* AuCuSn2 [P-1, No. 2]: DFT (PBEsol) average DOS within approximately ±0.4 eV of the Fermi level 0.360 states/eV per atom
* 6H-BaRuO3 [P63/mmc], S substituting for O (site 2 of 2), 1 in 18: r²SCAN+D3(BJ)-ATM average DOS within approximately ±0.4 eV of the Fermi level 0.650 states/eV per atom